alpha-PbO2
functional: SevenNet-0 (machine-learned potential)
formation enthalpy: -0.86 eV/atom
experiment: formation enthalpy = -63.2 kcal/mol (α, 298 K)

Sc4GaC2Bi [P-6m2]
functional: LDA
formation enthalpy: -0.70 eV/atom

UCaBa2O6 [Fm-3m]
functional: GGA-PBEsol
formation enthalpy: -3.15 eV/atom
experiment: UCaBa2O6 (perovskite type): formation enthalpy = -3295.8 kJ/mol (298.15 K, solution calorimetry)

Ni5Cu3Ru [I-4m2]
functional: GGA-PBEsol
formation enthalpy: 0.68 eV/atom

AuRbI4O12 [C2]
functional: GGA-PBEsol
formation enthalpy: -0.59 eV/atom

Zn2PN3 [Cmce]
functional: LDA
remark: doubtful: it includes the strain energy of another functional's geometry
formation enthalpy: -0.24 eV/atom

FeMn3Y2Si4 [P-4m2]
functional: r²SCAN
remark: doubtful: it includes the strain energy of another functional's geometry
formation enthalpy: -0.60 eV/atom

Pd2Ni2GeSi [P4/mmm]
functional: LDA
remark: doubtful: it includes the strain energy of another functional's geometry
formation enthalpy: -0.35 eV/atom

Ag3POSe3 [Cm]
functional: SCAN
remark: doubtful: it includes the strain energy of another functional's geometry
formation enthalpy: -0.39 eV/atom

CuNi4Sr2Sb3 [P-4m2]
functional: r²SCAN
formation enthalpy: -0.49 eV/atom

In2Rh [Pnma]
functional: GGA-PBEsol
remark: doubtful: it relaxed to a cell whose proportions differ from the given one's by over 8%
formation enthalpy: -0.33 eV/atom

PbCsSb [P63mc]
functional: r²SCAN
formation enthalpy: -0.46 eV/atom